[HSE06@PBE] Ba₄MgZnAs₄ in I222, No. 23, -0.75% (001) biaxial strain (remark: doubtful: the step to a band edge, which was taken from another method's bands, may not hold here): calculated minimum direct band gap = 1.370 eV